DFT results

| Formula | Space group | Theory | ε1 at 633 nm | Dielectric loss factor ε″ at 633 nm wavelength |
|---|---|---|---|---|
| HfGaSi | Cmcm | DFT-r2SCAN | 9.7 | 17 |